Calculated properties

monoclinic CrPb2F7 in P21/c by r²SCAN+U => elastic stiffness constant C11 76.2 GPa, elastic stiffness constant C12 36.5 GPa, elastic stiffness constant C13 34.1 GPa, elastic stiffness constant C22 77.0 GPa, elastic stiffness constant C23 54.2 GPa, elastic stiffness constant C33 43.2 GPa
rhombohedral TlK2SbI6 in R3 by r²SCAN+rVV10 => average QTAIM charge of K 0.84 e, average QTAIM charge of Tl 0.59 e, average QTAIM charge of Sb 1.07 e, average QTAIM charge of I -0.56 e
rhombohedral In2Pd2Ti3 in R-3m by r2SCAN meta-GGA => optical reflectivity R at 450 nm 48 %, optical reflectivity R at 550 nm 50 %, optical reflectivity R at 633 nm 53 %, optical reflectivity R at 650 nm 53 %
CuAu-ordered In0.5Ga0.5Sb in P-4m2 by r²SCAN+rVV10 => energy above the hull (EAH) 17 meV per atom, atomisation energy per atom 3.00 eV atom⁻¹, ρ_calc 5.64 g/cm^3, formation energy E_f calculated with spin–orbit coupling (SOC) -0.188 eV atom⁻¹
rhombohedral OsAc6O12 in R-3 by r2SCAN meta-GGA => electron effective mass 15.00 m_0
orthorhombic CuYSrS3 in Cmcm by r2SCAN meta-GGA => E_form -2.0 eV atom⁻¹
monoclinic K2CsP2 in C2/m by HSE06 hybrid DFT => largest unsigned sphere-projected magnetic moment among phosphorus sites 0.14 Bohr magnetons
orthorhombic Mo4WTa in Cmmm by r2SCAN meta-GGA => computed bandgap 0.0 eV
orthorhombic Fe2GeO5 in Cmcm by r²SCAN+U => E_form -1.7 eV atom⁻¹
Mn2Co3Ge in Cmmm by r2SCAN meta-GGA => g(E_F) 0.52 per eV per atom
WMn2Ni9 in P4/mmm by r2SCAN meta-GGA => g(E_F) 0.55 per eV per atom
orthorhombic Zn3AuAg in Pnma by r2SCAN meta-GGA => DOS at E_F with SOC 0.25 per eV per atom